Simulation summary

An ordered monolayer of the phosphonic acid C12H27O3P (R-PO(OH)2 → RPO3* + H2, R = dodecyl) on bare Cu(100) (5.26 molecules per nm², 2 per cell) was studied in rev-vdW-DF2 (remark: this kind of calculation missed its lab check; such changes were mostly too negative), where its change in work function on coating equals 0.32 eV.
gaseous SnF4(py) (name: tetrafluoro(pyridine)tin) was studied in ωB97M-V without VV10//ωB97X-D3(BJ) (remark: not checked against measurements), where its mean static electronic polarizability equals 14.4 Å³.
A surface Al atom (bonded to 3 N, and to O of the adsorbate; level with the adsorbate-free surface's top heavy atom) beside intact adsorbed acetic acid on pristine AlN(10-10) (coverage 1.08 per nm²) was studied in HSE06 ΔSCF on r2SCAN+rVV10 geometries (remark: its lab check passed, but had no case like this; at best metastable, as a reacted form is lower), where its core-level Al 2p3/2 binding-energy shift (relative to the substrate's own line) equals 0.56 eV.
Within r2SCAN meta-GGA, cleavage fracture on (211) planes in ruthenium monoaluminide (RuAl) (Pm-3m) (cut between atomic planes 1.22 Å apart, with Ru and Al outermost on both sides) (remark: not checked against measurements; r2SCAN probably overstates the clean faces' magnetism) is found to have a relaxed work of separation (both faces together, in the 1×1 cell) of 5.49 J/m², a rigid work of separation (both faces together, unrelaxed) of 5.69 J/m², a peak traction (in rigid separation) of 35.2 GPa, an opening at the peak traction of 0.6 Å and a rigid work of separation per broken bond of 0.48 eV.
Within rev-vdW-DF2//r2SCAN+rVV10, HfCl4 adsorbed on a full inhibitor layer of butanethiol (bound by BuSH + OH* → C4H9S* + H2O; 3.0 per nm²), less one molecule per cell, on hydroxylated (-111) surface of monoclinic ZrO2, with 4.5 bridging OH groups per nm² (1.33 nm² cell) (remark: not checked against measurements) is found to have a molecular adsorption energy (negative if bound) of -2.36 eV.
Within optB88-vdW//r2SCAN+rVV10, the reaction [C2H3O2]* + Hf(OtBu)4 → OtBu* + [C2H3O2]Hf(OtBu)3* (Hf(OtBu)4 = tetrakis(tert-butoxo)hafnium) at a full inhibitor layer of acetic acid (bound by AcOH + OH* → C2H3O2* + H2O; 6.7 per nm²), less one molecule per cell, on non-crystalline HfO2 with 6.7 surface OH groups per square nanometer (1.19 nm² cell) (remark: not checked against measurements; crowded by its periodic images; from a constrained structure, not a true saddle; one patch of a glass that a learned potential made; other bonds change too) is found to have an activation barrier (from the adsorbed state) of 1.80 eV.
Within transition-state theory on ωB97M-V//r2SCAN+rVV10, tetrakis(tert-butoxo)hafnium adsorbed on a full inhibitor layer of acetic acid (bound by AcOH + OH* → C2H3O2* + H2O; 3.4 per nm²), less one molecule per cell, on non-crystalline SiO2 with 4.1 surface OH groups per square nanometer (1.45 nm² cell, gas at 10 Pa) (remark: not checked against measurements; one patch of a glass that a learned potential made; the slab has a lower form; with estimated vibrations) is found to have a log10 of the equilibrium fractional coverage by the intact molecule, ignoring reactions (250 °C) of -7.7.
Within HSE06 hybrid DFT, P on Si's site next to a vacancy of Si in zinc-blende SiGe (F-43m) (an ordered alloy, charge 0, spin 1/2, about C1 symmetry, nucleus: Si with 4 Ge at 2.40 to 2.41 Å, 2.4 Å from the atom with the most spin) (remark: the ground state is unsure; the isotropic part lacks core polarization) is found to have a principal ²⁹Si hyperfine value (smallest in size) of -3.22 MHz, a principal ²⁹Si hyperfine value (middle in size) of -5.40 MHz and a principal ²⁹Si hyperfine value (largest in size) of -17.8 MHz.
MoCpCl2 adsorbed on Mo(110) was studied in RPBE//rev-vdW-DF2 (remark: the same calculation in rev-vdW-DF2 missed its lab check; some starts fell apart, so it may be short-lived), where its formation energy (against Mo(s), CH4(g), HCl(g) and H2(g)) equals 3.57 eV.
An O atom (bonded to 3 Ga at 1.87 to 1.91 Å) in amorphous In-Ga-Zn-O (In:Ga:Zn = 2:2:1) (defect-free, quenched sample 8) was studied in r2SCAN meta-GGA (remark: such values missed their lab check; a learned potential made the glass), where its quadrupole coupling C_Q of ¹⁷O equals 5.27 MHz and its field-gradient asymmetry η equals 0.17.
Within r2SCAN ΔSCF on r2SCAN+rVV10 geometries, an O atom (bonded to H and C, and to Ru of the surface; donating an H bond to O) of intact adsorbed hexafluoroacetylacetone (enol) on bare Ru(0001) (coverage 0.99 per nm²) (remark: its lab check passed, but had no case like this) is found to have a core-level O 1s binding energy (from the Fermi level, calibrated to one measured line) of 532.35 eV.
CsCl-type RuGa ((001) top surface, current in that plane and perpendicular to [100], single crystal with fully diffuse surfaces) was studied in r2SCAN + a Boltzmann size-effect model (remark: not checked against measurements; its bulk resistivity comes from a calculation that missed its lab check), where its thin-film resistivity at 295 K (5 nm thick) equals 14.9 μΩ cm, its thin-film resistivity at 295 K (10 nm thick) equals 12.5 μΩ cm and its thin-film resistivity at 295 K (20 nm thick) equals 11.4 μΩ cm.
A C atom (in a molecule with no bond to the surface; bonded to H, O and 2 C) of intact adsorbed iPrOH on (OH + H)/Si(100)-(2×1) (one pair per dimer, all OH on one side of the row) (coverage 0.85 per nm²) was studied in r2SCAN ΔSCF on r2SCAN+rVV10 geometries, where its core-level C 1s binding energy (from the vacuum level of the adsorbate-free surface, calibrated to one measured line) equals 290.94 eV.
a vacancy of Se beside a vacancy of Se in free-standing monolayer PdSe2 (pentagonal) was studied in rev-vdW-DF2 (remark: not checked against measurements), where its binding energy (positive if they attract) (between neutral defects) equals -0.20 eV.
the gas-phase dissociative electron attachment e⁻ + Si(nPr)F2 → Si(nPr)F⁻ + F was studied in PBE0-D3(BJ)//ωB97X-D3(BJ) (remark: not checked against measurements), where its thermochemical threshold energy at 0 K equals 4.62 eV.
Within transition-state theory on rev-vdW-DF2//r2SCAN+rVV10, the reaction Mo(MeCp)(CO)2(NO) → Mo(MeCp)(CO)(NO)* + CO (Mo(MeCp)(CO)2(NO) = dicarbonyl(methylcyclopentadienyl)(nitrosyl)molybdenum) on amorphous Si3N4 with 4.3×10¹⁴ cm⁻² NH2 and 4.3×10¹⁴ cm⁻² NH (1.16 nm² cell, gas at 10 Pa) (remark: this method missed its lab check on sticking probabilities; its edge-sharing tetrahedra may be unusually reactive; one patch of a glass that a learned potential made; the slab has a lower form) is found to have a log10 of the net rate per site in s⁻¹, ignoring competing reactions (150 °C) of -8.7, a log10 of the net rate per site in s⁻¹, ignoring competing reactions (250 °C) of -7.3, a log10 of the net rate per site in s⁻¹, ignoring competing reactions (350 °C) of -6.4 and a log10 of the net rate per site in s⁻¹, ignoring competing reactions (450 °C) of -5.7.
H2O/Ir(111), clean surface (coverage 0.98 per nm², intact) was studied in RPBE (remark: the same calculation in r2SCAN+rVV10 missed its lab check), where its adsorption energy (negative if bound) equals -0.10 eV.
TiI4 on the Si-terminated (021) facet of TiSi2 in the C49 structure (axis convention a < c < b) was studied in rev-vdW-DF2 (remark: the surface itself rearranges), where its zero-point energy change on adsorption equals 0.01 eV, its net Bader charge on the adsorbate equals -0.54 e, its work function change on adsorption (one adsorbate per 1.36 nm²) equals 0.01 eV and its highest harmonic wavenumber of the adsorbate equals 243 cm-1.
Within transition-state theory on optB88-vdW//r2SCAN+rVV10, MoO2Cl2 adsorbed on a full inhibitor layer of pivalic acid (bound by tBuCOOH + OH* → C5H9O2* + H2O; 3.6 per nm²) on non-crystalline Al2O3 with 7.2 surface OH groups per square nanometer (1.11 nm² cell, gas at 10 Pa) (remark: not checked against measurements; one patch of a glass that a learned potential made; the slab has a lower form; with estimated vibrations) is found to have a log10 of the equilibrium fractional coverage by the intact molecule, ignoring reactions (400 °C) of -10.3.
The (111) CTB centred on an anion layer in magnesia (MgO) (Fm-3m) (repeated every 29 Å) was studied in r2SCAN meta-GGA (remark: not checked against measurements), where its calculated band gap without the fault equals 5.690 eV.
the gas-phase dissociative electron attachment e⁻ + SiH2FBr → SiHFBr + H⁻ was studied in CCSD(T)//ωB97X-D3(BJ) (remark: not checked against measurements), where its thermochemical threshold energy at 0 K equals 3.25 eV.
Within RPBE//rev-vdW-DF2, the reaction cyclo[CH2CHCHCHCHCH]* → C6H6* + H* on Si-terminated tetragonal MoSi2(112) is found to have an activation barrier from the adsorbed reactant of 0.56 eV.
Within r2SCAN+rVV10, the reaction GaCl(g) → GaCl* (adsorption of a growth species) on bare InP(110) (1.47 nm² cell) (remark: charges from the smooth valence density) is found to have a Bader charge of the adsorbed Ga atom of 0.57 e and a Bader charge of the adsorbed Cl atom of -0.64 e.
PbTa3S6 (P6_3/mcm) (r2SCAN structure) was studied in HSE06 hybrid DFT, where its product ρλ of resistivity and mean free path (constant mean free path, along a) equals 26.6 ×10⁻¹⁶ Ω m², its product ρλ of resistivity and mean free path (constant mean free path, along c) equals 513 ×10⁻¹⁶ Ω m² and its product ρλ of resistivity and mean free path (constant mean free path, from the conductivity's mean over directions) equals 38.9 ×10⁻¹⁶ Ω m².
P42/nmc-phase ZrO2 whose cation sites are 12.5% Ga and whose O sites are 3.12% vacant, the vacancies compensating the dopant (clamped to the polar phase's (001) plane at 0% biaxial strain, in its own lowest orientation, one quasi-random Zr28Ga4O62 cell) was studied in r2SCAN+rVV10 (remark: the tetragonal cell is distorted, and is tetragonal only on average), where its mean Born effective charge of Ga equals 3.32 e, its mean Born effective charge of Zr equals 5.32 e and its mean Born effective charge of O equals -2.62 e.
[TiF2(OH)3(H2O)]⁻ in aqueous solution (distorted octahedral, singlet) was studied in B3LYP-D4/C-PCM with no outer waters, where its highest harmonic wavenumber equals 3839 cm-1.
Within PBE0-D3(BJ)//ωB97X-D3(BJ), gaseous Ni(CO)2(NMe3) (name: dicarbonyl(trimethylamine)nickel) (remark: not checked against measurements; the double hybrid and the other functionals disagree; more diffuse functions might bind the anion more; the ion is at best metastable; a dipole-bound anion wouldn't show in this basis) is found to have an adiabatic electron affinity of 0.04 eV.
Within r2SCAN meta-GGA, a Ga atom (bonded to 5 O; 2.59 Å from the defect) at interstitial H (charge -1; as a hydroxyl; nearest metals Zn at 2.5 Å, Ga at 2.6 Å, In at 2.7 Å, Zn at 2.8 Å and Ga at 3.0 Å) in InGaZnO4 (amorphous, low density, 5.53 g/cm³) (remark: not checked against measurements; a learned potential made the glass; the structure isn't a minimum in HSE06; metals trap two of the electrons, and in HSE06 such forms are almost never as stable as charge +1; includes a lasting rearrangement of the glass; without the cell's charged background, about 0.2 eV higher per unit of positive charge; with the core hole its sign may differ) is found to have an initial-state Ga 1s binding-energy shift (relative to its element's mean in the defect-free film) of -0.07 eV and an initial-state Ga 1s binding-energy shift (relative to the same atom without the defect) of 0.29 eV.
gaseous W(CO)4(NCMe)⁺ (cation of: (acetonitrile)tetracarbonyltungsten) was studied in ωB97M-V//ωB97X-D3(BJ), where its ground-state spin multiplicity equals 2.
A C atom (bonded to 3 H and C; one of 2 alike) of intact adsorbed acetylacetone (enol) on pristine GaAs(110) (coverage 0.74 per nm²) was studied in r2SCAN ΔSCF on r2SCAN+rVV10 geometries (remark: not checked against measurements), where its core-level C 1s binding-energy shift (relative to C bonded to 3 H and C in gaseous Hacac, 1.49 Å from its heavy neighbour) equals -0.77 eV, its initial-state part of the C 1s shift (relative to C bonded to 3 H and C in gaseous Hacac, 1.49 Å from its heavy neighbour) equals 0.93 eV and its final-state (screening) part of the C 1s shift (relative to C bonded to 3 H and C in gaseous Hacac, 1.49 Å from its heavy neighbour) equals -1.70 eV.
Within rev-vdW-DF2, the GaN(10-10)-supported Ag_5 cluster (bare support) (lowest form found, unreacted with the surface) (remark: the same calculation in r2SCAN+rVV10 missed its lab check) is found to have a binding energy per atom against isolated adatoms (positive if bound) of 0.67 eV, an energy to detach one atom as an isolated adatom of 0.89 eV, an energy per atom relative to the bulk metal of 0.64 eV, a binding energy per atom against free atoms (positive if bound) of 2.13 eV and an energy to split into adsorbed clusters of 3 and 2 atoms of 0.72 eV.
Within PBE0-D3(BJ)//ωB97X-D3(BJ), the ionizing electron collision that splits a free ScBr molecule to give Br + Sc⁺ + 2e (remark: not checked against measurements; includes a large, rough spin-orbit shift; a ground state's spin is unsure) is found to have a thermochemical threshold energy at 0 K of 10.42 eV.